First-principles data

1. CeFe4As12 in Im-3: DFT-r2SCAN occupied As 4s band centre relative to EF -11.19 eV, As 4p orbital occupancy per atom 3.3, occupied As 4p band centre relative to EF -3.76 eV
2. Ag6AuSn in Pmm2, no. 25: DFT-r2SCAN formation energy from the elements -0.01 eV/atom
3. Hf3CuZn2 in P4/mmm, no. 123: DFT-r2SCAN net spin magnetic moment including spin–orbit interaction 0.59 μB per formula unit
4. C17H14CoN2O4 in P-1: r2SCAN+rVV10 average QTAIM charge of N -1.33 e, average QTAIM charge of H 0.07 e, average QTAIM charge of Co 1.35 e, average QTAIM charge of C 0.31 e, average QTAIM charge of O -1.26 e
5. LaZr2 in Cmcm, no. 63: DFT-r2SCAN worst-axis ρ0λ 77.4 ×10⁻¹⁶ Ω m²
6. ordered In0.5Ga0.5Br2 in P2/c, no. 13: r2SCAN+rVV10 EFG Vzz (Ga) -1.02 ×10²¹ V/m², EFG asymmetry parameter η at the Ga site 0.74, magnitude of the Ga quadrupole coupling constant 4.23 MHz, highest ν_NQR(Ga) 2.30 MHz
7. Hf6O in P-31m, no. 162: DFT-r2SCAN shear modulus μ 78.7 GPa, tensile modulus 198 GPa, Poisson's ratio (μ) 0.26, density ρ 13.3 g cm⁻³, bulk modulus B 136 GPa, universal anisotropy 0.14
8. Ni3Ge in P6_3/mmc, no. 194: DFT-r2SCAN ωp 4.19 eV, Fermi velocity vF (rms) 3.88 ×10⁵ m/s, ρ0 × λ 11.7 ×10⁻¹⁶ Ω m², minimum unscreened plasma frequency 3.24 eV, largest principal plasma frequency 5.64 eV, resistivity × MFP along the best axis 6.20 ×10⁻¹⁶ Ω m²
9. Cs2KCrF6 in Fm-3m, no. 225: r2SCAN+U average QTAIM charge of Cs 0.92 e, average QTAIM charge of K 0.89 e, average QTAIM charge of Cr 2.05 e, average QTAIM charge of F -0.80 e
10. Mn2Nb3VO12 in Pc, no. 7: r2SCAN+U shifted to the HSE06 gap calculated blueshift of the absorption onset from the bandgap 0.03 eV, direct absorption onset at α = 10 μm⁻¹ 2.42 eV, linear absorption coefficient (direct transitions, 589 nm) 0.00 per μm, theoretical maximum power conversion efficiency of a 0.5 μm thick solar cell from direct absorption 16.1 %
11. Sc6AlAs2Se3 in C2/m, no. 12: DFT-r2SCAN As 4p orbital occupancy per atom 4.1, occupied As 4p band centre relative to EF -3.35 eV, Se 4p orbital occupancy per atom 4.8, occupied Se 4p band centre relative to EF -4.73 eV
12. LuRu3B2 in P6/mmm, no. 191: DFT-r2SCAN bulk modulus K 244 GPa
13. ZrTaAu in P4/nmm, no. 129: DFT-r2SCAN shear modulus μ 59.7 GPa, tensile modulus 159 GPa, Poisson's ratio (μ) 0.33, density ρ 13.5 g cm⁻³, bulk modulus B 157 GPa, universal anisotropy 0.27
14. LiHgAsCl6 in C2, no. 5: r2SCAN+rVV10 calculated energy gap 2.62 eV
15. SrVTeO6 in P312, no. 149: DFT-r2SCAN EFG Vzz (Sr) -2.70 ×10²¹ V/m², EFG asymmetry parameter η at the Sr site 0.04, magnitude of the Sr quadrupole coupling constant 19.9 MHz, highest ν_NQR(Sr) 3.32 MHz, EFG Vzz (V) -9.86 ×10²¹ V/m², EFG asymmetry parameter η at the V site 0.21
16. SmErIn2Se4 in P2/m, no. 10: r2SCAN+rVV10 V/N 28.2 Å³ per atom